DFT results

DD-r2SCAN predicts that a Cu atom occupying a Hf lattice site in HfZrO₄ in Pc (spin state with total moment 3 μB for defect charge +2 and 4 μB for defect charge +1, metastable form of the defect at charge +1) (remark: the same atoms are lower as another defect; one charge is never the lowest (negative U); the host also self-traps holes; such barriers missed their lab check, and real ones can be far lower) has an Eb,p (classical, CC diagram, q = +1 before capture) of 0.00 eV and a Marcus barrier height for hole trapping at the defect with charge +1 of 0.00 eV.
HISS predicts that a vacancy of O next to interstitial H in bixbyite In2O3 in Ia-3 (net spin 0 μB at charge +3 and 1 μB at charge +2) (remark: one charge is never the lowest (negative U); the pair isn't bound at some charges; the host also self-traps holes; such barriers missed their lab check, and real ones can be far lower) has an Eb,p (classical, CC diagram, q = +2 before capture) of 1.24 eV.
DD-r2SCAN gives interstitial B in monoclinic HfO2 in P21/c (net spin 0 μB at charge +3 and 1 μB at charge +2, in a metastable form at charge +3) (remark: one charge is never the lowest (negative U); from an extrapolated curve; such barriers missed their lab check, and real ones can be far lower) a classical e⁻ capture barrier (CCD curve crossing, q_initial = +3) of 0.01 eV and an electron capture barrier from Marcus theory (initial charge state +3) of 0.00 eV.
HISS predicts that a Na atom occupying a Ga lattice site in wurtzite GaN (net spin moment: 1 μB for charge -1, 0 μB for charge -2) (remark: such barriers missed their lab check, and real ones can be far lower) has a classical e⁻ capture barrier (CCD curve crossing, q_initial = -1) of 0.89 eV, an electron capture barrier from Marcus theory (initial charge state -1) of 1.00 eV and a Marcus barrier height for hole trapping at the defect with charge -2 of 0.31 eV.
DD-r2SCAN gives a Mo atom occupying a Zr lattice site in monoclinic ZrO₂ (net spin moment: 2 μB for charge 0, 3 μB for charge -1) (remark: from an extrapolated curve; such barriers missed their lab check, and real ones can be far lower) a classical e⁻ capture barrier (CCD curve crossing, q_initial = 0) of 0.04 eV.
DFT (r2SCAN) gives a vanadium interstitial defect in zincblende SiGe (ordered alloy, total magnetic moment 4 μB for q = +1 and 3 μB for q = 0, metastable configuration for q = 0) (remark: a lower electronic state was found; the carrier changes its orbital on the way; such barriers missed their lab check, and real ones can be far lower) a classical e⁻ capture barrier (CCD curve crossing, q_initial = +1) of 0.00 eV, an electron capture barrier from Marcus theory (initial charge state +1) of 0.00 eV and an Eb,p (classical, CC diagram, q = 0 before capture) of 1.87 eV.
DD-r2SCAN gives an O monovacancy in cubic Y₂O₃ (net spin moment: 0 μB for charge +2, 1 μB for charge +1) (remark: the host also self-traps holes; such barriers missed their lab check, and real ones can be far lower) an Eb,p (classical, CC diagram, q = +1 before capture) of 1.89 eV and a Marcus barrier height for hole trapping at the defect with charge +1 of 1.56 eV.
DD-r2SCAN predicts that Ir on Si's site in α-quartz SiO2 in P3221 (net spin 2 μB at charge +1 and 3 μB at charge 0, in a metastable form at charge +1) (remark: from an extrapolated curve; such barriers missed their lab check, and real ones can be far lower) has an Eb,p (classical, CC diagram, q = 0 before capture) of 0.67 eV.
hybrid DFT (HSE06) gives a H interstitial defect in hexagonal La₂O₃ in P3̄m1 (spin state with total moment 1 μB for defect charge 0 and 0 μB for defect charge -1, metastable form of the defect at charge 0) (remark: one charge is never the lowest (negative U); the host also self-traps holes; from an extrapolated curve; such barriers missed their lab check, and real ones can be far lower) an Eb,p (classical, CC diagram, q = -1 before capture) of 0.08 eV.
DD-r2SCAN predicts that an Au interstitial defect in diamond cubic Si in Fd3̄m (spin state with total moment 1 μB for defect charge 0 and 0 μB for defect charge -1, metastable form of the defect at charge 0) (remark: one charge is never the lowest (negative U); the carrier changes its orbital on the way; one vibration describes it poorly; from an extrapolated curve; such barriers missed their lab check, and real ones can be far lower) has a classical e⁻ capture barrier (CCD curve crossing, q_initial = 0) of 0.30 eV and an electron capture barrier from Marcus theory (initial charge state 0) of 0.01 eV.
HISS gives a Ru atom occupying an Al lattice site in wurtzite AlN in P6₃mc (net spin moment: 1 μB for charge +2, 0 μB for charge +1) (remark: from an extrapolated curve; such barriers missed their lab check, and real ones can be far lower) an Eb,p (classical, CC diagram, q = +1 before capture) of 0.07 eV.
DD-r2SCAN predicts that a substitutional Fe impurity in cubic diamond (C) (net spin moment: 1 μB for charge +1, 0 μB for charge 0) (remark: such barriers missed their lab check, and real ones can be far lower) has an Eb,p (classical, CC diagram, q = 0 before capture) of 0.92 eV and a Marcus barrier height for hole trapping at the defect with charge 0 of 0.72 eV.